According to scalar-relativistic LDA, a neutral Ca atom interacting with a neutral Y atom in vacuum (lowest state found, referenced to the free atoms) (remark: not checked against measurements) has an interaction potential at an internuclear distance of 0.6 Å of 806.7 eV, an interaction potential at an internuclear distance of 0.7 Å of 500.4 eV, an interaction potential at an internuclear distance of 0.8 Å of 318.0 eV, an interaction potential at an internuclear distance of 0.9 Å of 202.9 eV, an interaction potential at an internuclear distance of 1 Å of 132.5 eV and an interaction potential at an internuclear distance of 1.1 Å of 88.69 eV.
At the transition-state theory on HSE06-D3(BJ)//r2SCAN+rVV10 level, HfCl4 adsorbed on a full inhibitor layer of HCOOH (bound by HCOOH + NH2* → CHO2* + NH3; 4.3 per nm²) on amorphous Si3N4 with surface densities of 4.3 NH2 and 4.3 NH per nm² (10 Pa gas pressure, 1.16 nm² cell) (remark: not checked against measurements; one patch of a glass that a learned potential made; the slab has a lower form; with estimated vibrations) shows a base-10 logarithm of the equilibrium fractional coverage of the intact adsorbate at 250 °C, without reactions of 0.0.
At the PBE0-D3(BJ) level, gaseous Cr(mmp)3 (mmp: 1-methoxy-2-methyl-2-propoxo) shows a shortest Cr-O distance, centre to ligand of 1.872 Å, a largest Cr-O separation between central Cr and a ligand O of 2.176 Å, an IAO atomic charge at the Cr centre of 1.46 e and a Bader charge of the central Cr atom of 1.89 e.
According to rev-vdW-DF2//r2SCAN+rVV10, RuO4 adsorbed on SiO2(101) (α-cristobalite, 4.9 single SiOH/nm²) (slab cell with a surface area of 1.63 nm²) (remark: not checked against measurements) has a molecular adsorption energy (negative if bound) of -0.33 eV.
According to r2SCAN meta-GGA, an O atom (bonded to 1 In and 2 Zn; to 1 In and 3 Zn without the defect; 2.11 Å from the defect) at an O vacancy (charge +2; the missing O was bonded to 1 In, 1 Ga and 2 Zn; nearest metals In at 2.2 Å, Ga at 2.4 Å, Zn at 2.4 Å, Zn at 2.5 Å and In at 3.6 Å) in amorphous InGaZnO4 (cooled at 270 K/ps) (remark: not checked against measurements; a learned potential made the glass; without the cell's charged background, about 0.2 eV higher per unit of positive charge; with the core hole its sign may differ) has an initial-state O 1s core-level binding energy shift relative to the O average in the defect-free film of -0.24 eV and a change in the atom's initial-state O 1s binding energy on introducing the defect of -0.19 eV.
At the r2SCAN meta-GGA level, interstitial F in amorphous In-Ga-Zn-O with an In:Ga:Zn atomic ratio of 3:2:1 (at a site where it rests at charge -1 as a fluoride ion, with F bonded to Ga at 2.04 Å, Zn at 2.22 Å, In at 2.26 Å, Fermi level at the conduction band minimum, against ½F2) (remark: a learned potential made the glass; not checked against measurements; one site in one model) shows an energy required to form the defect in charge state -1 of -3.15 eV.
At the B3LYP-D4/C-PCM level, the first transition state in the aqueous cleavage of the Si-O bond of Si(OSi(OH)3)(OH)2-OSi(OH)3 (a cluster model of SiO2) by F⁻ (3 further explicit waters, etchant at 1 mol/L, associative path; at this point: Si-F forms) shows a Si–O distance to the leaving group of 1.637 Å, an imaginary-mode frequency νi (magnitude) of 165 cm^-1, an interatomic distance r(Si-F) for the developing bond of 2.109 Å and an angle between the incoming and leaving groups at the reaction center of 83 °.
At the r2SCAN+rVV10//rev-vdW-DF2 level, the reaction Ru(dmbd)(CO)3* + O* → Ru(dmbd)(CO)2* + CO2* on Ru(0001) precovered with 7.5 O per nm² (1.59 nm² cell, dmbd: 2,3-dimethylbutadiene) (remark: the same calculation in rev-vdW-DF2 missed its lab check on clean surfaces' barriers; the barrier may be too high, as the path starts above the reactants' lowest state; only an estimate, as no saddle converged; the clean surface's cell may differ in width; the clean surface's value is doubtful) shows a ΔETS relative to the clean surface (gas-phase reference for both) of 3.42 eV.
At the DFT (PBEsol) level, an adatom of silicon on the Si-terminated (111) facet of RuSi in the CsCl structure (unreconstructed, termination with the lowest surface energy) (remark: not checked against measurements; this ideal face wouldn't be stable in equilibrium) shows a 300 °C effective formation energy referred to the bulk crystal at stoichiometry of 0.00 eV.
At the r2SCAN+rVV10 level, O-deficient orthorhombic Pca2_1 HfO2 with uncompensated vacancies on 3.12% of the O sites ((001) film at 0% biaxial strain, Hf32O62 cell, uniform polarization reversal through the tetragonal structure) shows an average anion displacement relative to the cations of 0.603 Å and an average effective charge carried by an anion during switching of -1.94 e.
According to scalar-relativistic ωB97M-V, a neutral He atom interacting with a neutral Si atom in vacuum (lowest state found, referenced to the free atoms) (remark: not checked against measurements) has an interaction potential at an internuclear distance of 0.25 Å of 466.0 eV, an interaction potential at an internuclear distance of 0.3 Å of 331.1 eV, an interaction potential at an internuclear distance of 0.35 Å of 247.4 eV, an interaction potential at an internuclear distance of 0.4 Å of 189.4 eV, an interaction potential at an internuclear distance of 0.45 Å of 145.9 eV and an interaction potential at an internuclear distance of 0.5 Å of 112.4 eV.
According to HSE06 hybrid DFT, Si on N's site in wurtzite GaN [P63mc] (net spin 0 μB at charge +5 and 1 μB at charge +4) (remark: it has rearranged away from the named sites; one charge is never the lowest (negative U); the same atoms are lower as another defect; an unsure charge correction; such values missed their lab check) has a structural relaxation energy of the q = +5 state from the atomic positions of the q = +4 state of 0.72 eV, a Huang–Rhys factor in charge state +5, starting from the geometry of charge state +4 of 34, an effective vibrational energy ħΩ of the charge +5 state along the +5/+4 configuration coordinate of 18 meV, a structural relaxation energy of the q = +4 state from the atomic positions of the q = +5 state of 1.07 eV, a Huang–Rhys factor in charge state +4, starting from the geometry of charge state +5 of 48 and an effective vibrational energy ħΩ of the charge +4 state along the +5/+4 configuration coordinate of 20 meV.
At the harmonic transition-state theory on r2SCAN+rVV10//rev-vdW-DF2 level, Al(C2H5)3* + ScCl3* -> Al(C2H5)3Cl* + ScCl2* on Al/Sc-terminated Al3Sc (111) (remark: the same calculation in rev-vdW-DF2 missed its lab check on barriers; the saddle is only one stage's, and another may be higher; DFT didn't follow the whole path) shows a log₁₀(k1/s⁻¹), forward step, per site with θ = 1 for each adsorbed reactant, T = 200 °C of -3.1, a log₁₀(k1/s⁻¹), forward step, per site with θ = 1 for each adsorbed reactant, T = 300 °C of -0.5, a log₁₀(k1/s⁻¹), forward step, per site with θ = 1 for each adsorbed reactant, T = 400 °C of 1.3 and a log10 of the backward rate constant in site⁻¹ s⁻¹ at 300 °C and unit coverages of 9.2.
According to rev-vdW-DF2, splitting of CH3NH2* into CH3* + NH2* on the mixed nitrogen/titanium-terminated TiN(100) surface has a dTS(C-N), breaking bond of 2.15 Å, an abs(ν_imag) at the TS, rigid slab of 459 cm^-1, a q_Bader(ads) at the TS of -0.49 e and a ΔZPE‡ (forward) of -0.20 eV.
According to HSE06 hybrid DFT, LuCd2 [P6/mmm] (r2SCAN structure) (remark: the lattice has imaginary phonons at 295 K in one or more functionals) has a product of bulk resistivity and electron mean free path for current along a, with constant mean free path of 13.1 ×10⁻¹⁶ Ω m², a ρ₀λ product along c (constant mean free path approximation) of 7.72 ×10⁻¹⁶ Ω m² and a resistivity-mean free path product ρλ in the constant-λ approximation (from the orientationally averaged conductivity) of 10.6 ×10⁻¹⁶ Ω m².
At the HSE06 on r2SCAN geometries level, a Ga atom (neighbours O at 1.82, 1.86, 1.92 and 1.93 Å; nearest metal Ga at 2.93 Å; 1.76 Å from the defect) at an O vacancy (charge +1; the missing O was bonded to 3 Ga; nearest metals Ga at 1.8 Å, Ga at 2.0 Å, Ga at 2.5 Å, In at 3.4 Å and Ga at 3.9 Å) in amorphous indium-gallium oxide (1:1 In:Ga) (remark: not checked against measurements; a learned potential made the glass; it may ionize in a larger cell; this method's Ga and In couplings were 30 to 70% too small in two measured radicals; the isotropic part lacks core polarization; this form is never the stable one in HSE06) shows a Fermi contact term of the ⁶⁹Ga nucleus of 96.0 MHz, a smallest-magnitude ⁶⁹Ga A-tensor principal value of 89.0 MHz, an intermediate-magnitude principal value of the ⁶⁹Ga hyperfine tensor of 90.0 MHz and a ⁶⁹Ga hyperfine principal value (largest in magnitude) of 109 MHz.
According to ωB97M-V//ωB97X-D3(BJ), the gas-phase dissociation LaH(NHMe)2 → LaH(NHMe) + NHMe (remark: not checked against measurements) has a BDE at 0 K of 3.85 eV.
According to HSE06 on r2SCAN+rVV10 geometries, orthorhombic antipolar HfO2 (space group No. 61, Pbca) containing manganese on 6.25% of its cation sites and charge-balancing oxygen vacancies on 3.12% of its O sites (zero pressure, one Hf30Mn2O62 SQS) (remark: not checked against measurements) has a relative energy with respect to the ferroelectric Pca2_1 phase of -12.3 meV per formula unit.
At the RPA+rSE@PBEsol//r2SCAN+rVV10 level, HCl on the diamond (100) (2×1) reconstructed surface with each dimer atom capped by one H (coverage 0.99 × 10¹⁴ cm⁻², molecular state) (remark: not checked against measurements) shows an energy of adsorption, negative when adsorption is favorable of -0.15 eV.
At the PBE0-D3(BJ)/SMD//B3LYP-D4 level, Si-O bond breaking by H2O, with assistance from NH3, in the water-solvated SiF3-OSiH3 cluster model of SiO2 (explicit solvation by 3 further H2O, 1 mol dm⁻³ etchant, by an associative mechanism) (remark: this method missed its lab check) shows a free energy of activation ΔG_act (25 °C, max. rise from reactants or any prior minimum) of 57.6 kJ mol⁻¹ and a log10 of the Eyring rate constant per bond (s⁻¹) at 25 °C and 1 M etchant of 2.7.
At the HSE06 ΔSCF on r2SCAN geometries level, the O_i-H_i associate in zincblende Si0.5Ge0.5 [#216] (an ordered alloy, charge +1, atom: O with 1 H at 0.98 Å, 1 Si at 1.73 Å and 1 Ge at 1.94 Å, part of the defect) (remark: such values missed their lab check; one k-point can split like atoms by about 0.3 eV) shows an O 1s core-level binding energy shift relative to interstitial O in charge state 0 of 3.07 eV.
At the r2SCAN meta-GGA level, Sb-for-Si substitution at the (114)[1-10] symmetric tilt grain boundary in MoSi2 with the C11b structure (substitutional at a Si site 1.6 Å from the GB plane, one solute per 0.81 nm²) (remark: not checked against measurements) shows an E_seg relative to a substitutional site in bulk MoSi2 (negative if bound) of -0.06 eV.
At the r2SCAN+rVV10 level, fluorinated α-Al2O3(0001) (15.3 bridging F nm⁻²) after exchange of 0.7 O nm⁻² for 2 F apiece (A = 1.37 nm² per surface cell) (remark: a rebuilt layer, which a real surface needn't reach) shows a change in vacuum level on surface modification, aligned to the potential in the slab interior of -0.01 eV.
At the r2SCAN+rVV10 level, an unsupported (112) nanosheet comprising 8 cationic layers of t-HfO2 (P42/nmc) (3.6 × 3.6 × 5.2 Å cell setting, -1.5% equibiaxial strain, adsorbate-free) (remark: not checked against measurements) shows an excess energy of the equally strained parent bulk over the zero-strain bulk monoclinic polymorph (P21/c) of 143.6 meV per cation.